Computed values

According to G0W0@ωB97X-D3(BJ)//ωB97X-D3(BJ), gaseous Ti(OiPr)2 (name: diisopropoxotitanium) (remark: not checked against measurements) has an EB of occupied level 13 (numbered from the HOMO, degenerate levels grouped) of 15.9 eV, an EB of occupied level 14 (numbered from the HOMO, degenerate levels grouped) of 16.2 eV, an EB of occupied level 15 (numbered from the HOMO, degenerate levels grouped) of 18.9 eV, an EB of occupied level 16 (numbered from the HOMO, degenerate levels grouped) of 19.2 eV, an EB of occupied level 17 (numbered from the HOMO, degenerate levels grouped) of 22.3 eV and an EB of occupied level 18 (numbered from the HOMO, degenerate levels grouped) of 24.1 eV.
According to RPBE, interfacial diffusion of In at the Ir(111)/α-quartz SiO2(0001) coincidence interface with O termination (13:4 surface unit cells, twist angle 13.9°, in-plane strain in SiO2 of -0.4% and -0.4%) (remark: the same calculation in r2SCAN missed its lab check; an idealized interface; metastable, as the host can rebuild around the defect; may depend on the cell's width) has a Q along [-101] (formation + migration) of 1.85 eV, a Q along [1-21] (formation + migration) of 1.85 eV, an activation energy in the easiest direction minus the bulk value of -1.82 eV and a minimum Qgb plus segregation energy, relative to lattice diffusion of -3.65 eV.
At the RPBE ΔSCF on r2SCAN+rVV10 geometries level, a C atom (in C11H24HfN3, which has no bond to the surface; bonded to 3 H and N; one of 6 alike) of reacted HfCp(NMe2)3 (turned into C11H24HfN3 (with H from the slab, with no bond to the surface)) on (111) surface of TiN with a full oxygen overlayer where the next nitrogen layer would lie and hydrogen on every third oxygen atom (at a coverage of 0.62/nm²) (remark: its lab check passed, but had no case like this; an idealized termination; other products may be lower; the hole is probably overscreened in this small cell; a charge-transfer final state, so the main line may lie higher) shows a C 1s BE (vs. EF, one-point calibration to experiment) of 287.22 eV.
According to rev-vdW-DF2//r2SCAN+rVV10, the etch step (*O)SiF3 + HCl(g) → *OH + SiClF3(g) (HCl breaking the last Si-O back bond; once the site has reacted with 2 HF) on amorphous SiO2 surface with 1.4 free OH/nm² (initial d(Si-F) = 1.56, 1.57, 1.58 Å and d(Si-O) = 1.59 Å at the reacting Si, 1.59 Å bond broken, cell area 1.45 nm²) (remark: r2SCAN+rVV10 missed its lab check on barriers; one patch of a glass that a learned potential made; one site of one small amorphous model; the surface is metastable, as it has a lower form) has an activation energy Ea with respect to the adsorbed reactant state of 1.18 eV, a transition-state energy relative to the separated reactants of 0.94 eV, an Ea,rev (from adsorbed products) of 0.82 eV and an overall energy barrier (largest increase from any state to a subsequent one, including desorption) of 1.18 eV.
According to rev-vdW-DF2, CHCHCHCHCCH adsorbed on Cu(111) (remark: this method missed its lab check) has an energy of formation from CH4(g) and H2(g) of 8.56 eV.
According to LAK on r2SCAN geometries, a Zn atom (bonded to 4 O; 2.86 Å from the defect) at interstitial H (charge +1; as a hydroxyl; nearest metals Ga at 2.2 Å, Ga at 2.4 Å, Zn at 2.5 Å, Zn at 2.7 Å and Zn at 2.9 Å) in amorphous Ga-Zn oxide (Ga:Zn = 1:2) (remark: such values missed their lab check; a learned potential made the glass) has a ⁶⁷Zn C_Q of -28.1 MHz.
According to rev-vdW-DF2, the reaction Si3H8* → SiH3SiH2* + SiH3* on Si-terminated tetragonal MoSi2(112) precovered with 3.6 (Cp) per nm² (cell cross-section 1.65 nm^2) (remark: the barrier may be too high, as the path starts above the reactants' lowest state; the layer rearranges into a higher form than its reference, and a lower one may exist; the search may have missed a lower arrangement of the layer) has a Si···Si distance in the TS, breaking bond of 2.57 Å, an imaginary frequency of the transition state (magnitude, rigid slab) of 220 cm-1, a net Bader charge on the adsorbate in the activated complex of -0.03 e and a ZPE difference between transition state and initial state of -0.04 eV.
At the HSE06 level, a pair made of aluminum-site germanium and aluminum-site lanthanum in alpha-alumina (most stable geometry for each charge state) (remark: not checked against measurements) shows a relaxation volume in charge state +1 with the Fermi level at the valence band maximum of 19.1 Å^3, a defect relaxation volume in charge state +1 at EF = E_CBM of 27.3 Å^3, a linear strain dependence of the formation energy under in-plane biaxial tension on (001), defect charge +1, Fermi level pinned at the valence band edge of -555 meV/% and a dE^f/dε under [100] uniaxial tension, charge state +1, EF = EV of -195 meV/%.
At the optB88-vdW//rev-vdW-DF2 level, the reaction between adsorbed CH and one oxygen adatom giving adsorbed OH and a carbon adatom on the (100) face of rhodium (remark: not checked against measurements) shows a surface reaction energy ΔE, each adsorbate in its own cell of -0.20 eV.
According to rev-vdW-DF2, Al(CH3O)(CH3)2* splitting into Al(CH3)2* and CH3O* on the (110) facet of D0₂₃-ZrAl3, Al-terminated (remark: this method puts whole depositions too far uphill) has a surface reaction energy ΔE, each adsorbate in its own cell of 0.17 eV.
At the LDA on r2SCAN+rVV10 geometries level, a free-standing (101) film of 8 cation layers cut from tetragonal (P42/nmc) HfO2 (indexed on a 3.6 × 3.6 × 5.2 Å cell, with 4 H2O taken up on each face per 45 Å² cell) (remark: the same calculation in r2SCAN+rVV10 missed its lab check; it may have no barrier to the lower form; only metastable) shows a surface energy per unit area (mean of both faces, relative to the crystal and free H2O at 0 K) of -0.67 J/m^2 and an E_ads per H2O on the clean slab (negative if exothermic) of -1.491 eV.
At the r2SCAN with a full core hole level, an O atom (neighbours Ga at 1.83 Å (which has 4 O), Ga at 1.84 Å (4 O), Zn at 2.02 Å (5 O)) in non-crystalline Ga-Zn oxide of metal composition Ga:Zn = 5:1 (pristine structure from quench run 7, 1 eV line broadening, absolute energy scale set by the measured peak of ZnO) (remark: not checked against measurements; a learned potential made the glass) shows a peak absorption cross section at the oxygen K edge (1st peak out of 2) of 1.36 Mb and a σ_abs at O K-edge peak 2 of 2 of 0.43 Mb.